Simulation summary

C<sub>4</sub>H<sub>10</sub>N<sub>4</sub>Na<sub>2</sub>O<sub>7</sub> [P-1, No. 2]
functional: r2SCAN+rVV10
hole density-of-states effective mass: 14 m₀
VB effective density of states at room temperature: 1.3e+21 cm^-3
energy separation between the two highest valence bands: 0.03 eV

C<sub>7</sub>H<sub>14</sub>Ag<sub>2</sub>N<sub>4</sub>S<sub>2</sub> [P-1, No. 2]
functional: r2SCAN+rVV10
hole density-of-states effective mass: 5.7 m₀
VB effective density of states at room temperature: 3.4e+20 cm^-3
energy separation between the two highest valence bands: 0.20 eV

Bi5 F1 O7 [C2/m, No. 12]
functional: r2SCAN+rVV10
hole density-of-states effective mass: 9.0 m₀
VB effective density of states at room temperature: 6.8e+20 cm^-3
energy separation between the two highest valence bands: 0.10 eV

Bi1 Br6 Sc1 [C2, No. 5]
functional: r2SCAN+rVV10
hole density-of-states effective mass: 4.4 m₀
VB effective density of states at room temperature: 2.3e+20 cm^-3
energy separation between the two highest valence bands: 0.19 eV

Cl2 S2 Th1 [C2/m, No. 12]
functional: r2SCAN+rVV10
hole density-of-states effective mass: 9.4 m₀
VB effective density of states at room temperature: 7.2e+20 cm^-3
energy separation between the two highest valence bands: 0.53 eV

TlNCl [Immm]
functional: r2SCAN+rVV10
hole density-of-states effective mass: 3.6 m₀
VB effective density of states at room temperature: 1.7e+20 cm^-3
energy separation between the two highest valence bands: 0.00 eV

Al1 H1 Te1 [P1, No. 1]
functional: r2SCAN+rVV10
hole density-of-states effective mass: 4.4 m₀
VB effective density of states at room temperature: 2.3e+20 cm^-3
energy separation between the two highest valence bands: 0.49 eV

F4 In1 Sb1 [P2<sub>1</sub>/c, No. 14]
functional: r2SCAN+rVV10
hole density-of-states effective mass: 3.6 m₀
VB effective density of states at room temperature: 1.7e+20 cm^-3
energy separation between the two highest valence bands: 0.03 eV

ammoniated mercury [Pmma, No. 51]
functional: r2SCAN+rVV10
hole density-of-states effective mass: 1.6 m₀
VB effective density of states at room temperature: 5e+19 cm^-3
energy separation between the two highest valence bands: 0.56 eV

C<sub>7</sub>H<sub>7</sub>MgNO<sub>6</sub> [C2/c, No. 15]
functional: r2SCAN+rVV10
hole density-of-states effective mass: 7.7 m₀
VB effective density of states at room temperature: 5.4e+20 cm^-3
energy separation between the two highest valence bands: 0.00 eV

Ba1 O3 Sn2 [Pca2<sub>1</sub>, No. 29]
functional: r2SCAN+rVV10
hole density-of-states effective mass: 3.9 m₀
VB effective density of states at room temperature: 1.9e+20 cm^-3
energy separation between the two highest valence bands: 0.00 eV

Ca1 I4 Sn1 [P2/m, No. 10]
functional: r2SCAN+rVV10
hole density-of-states effective mass: 2.5 m₀
VB effective density of states at room temperature: 9.8e+19 cm^-3
energy separation between the two highest valence bands: 0.86 eV

Mn1 S6 Ti2 [C2/m, No. 12]
functional: r2SCAN+rVV10
hole density-of-states effective mass: 0.65 m₀
VB effective density of states at room temperature: 1.3e+19 cm^-3
splitting between the top valence band and the next same-spin band: 0.00 eV

As1 Sb1 Se3 [Pnma, No. 62]
functional: r2SCAN+rVV10
hole density-of-states effective mass: 2.1 m₀
VB effective density of states at room temperature: 7.7e+19 cm^-3
energy separation between the two highest valence bands: 0.00 eV

IrBr2Cl [C2/m]
functional: r2SCAN+rVV10
hole density-of-states effective mass: 4.8 m₀
VB effective density of states at room temperature: 2.6e+20 cm^-3
energy separation between the two highest valence bands: 0.09 eV

Ge3TeSe2 [Cmc21]
functional: r2SCAN+rVV10
hole density-of-states effective mass: 1.1 m₀
VB effective density of states at room temperature: 2.7e+19 cm^-3
energy separation between the two highest valence bands: 0.69 eV

MnICl [P21/c]
functional: r2SCAN+U+rVV10
hole density-of-states effective mass: 4.9 m₀
VB effective density of states at room temperature: 2.7e+20 cm^-3
splitting between the top valence band and the next same-spin band: 0.00 eV

Mo1 O6 Te1 Zn1 [P2<sub>1</sub>2<sub>1</sub>2, No. 18]
functional: r2SCAN+rVV10
hole density-of-states effective mass: 11 m₀
VB effective density of states at room temperature: 9.3e+20 cm^-3
energy separation between the two highest valence bands: 0.00 eV

F10 Sr1 Te2 [C2/c, No. 15]
functional: r2SCAN+rVV10
hole density-of-states effective mass: 5.4 m₀
VB effective density of states at room temperature: 3.2e+20 cm^-3
energy separation between the two highest valence bands: 0.00 eV

As1 H1 O4 Tl2 [P1, No. 1]
functional: r2SCAN
hole density-of-states effective mass: 1.2 m₀
VB effective density of states at room temperature: 3.4e+19 cm^-3
energy separation between the two highest valence bands: 1.26 eV

C8H6Cl2Cu2N4 [P21/c]
functional: r2SCAN+rVV10
hole density-of-states effective mass: 17 m₀
VB effective density of states at room temperature: 1.7e+21 cm^-3
energy separation between the two highest valence bands: 0.00 eV

Sn2TeS3 [C2/m]
functional: r2SCAN+rVV10
hole density-of-states effective mass: 1.2 m₀
VB effective density of states at room temperature: 3.3e+19 cm^-3
energy separation between the two highest valence bands: 0.16 eV

Co1 S6 Ta2 [C2/m, No. 12]
functional: r2SCAN+rVV10
hole density-of-states effective mass: 4.0 m₀
VB effective density of states at room temperature: 2e+20 cm^-3
splitting between the top valence band and the next same-spin band: 0.16 eV

Ag2 Mn1 O6 P1 [C2/m, No. 12]
functional: HSE06
hole density-of-states effective mass: 4.7 m₀
VB effective density of states at room temperature: 2.5e+20 cm^-3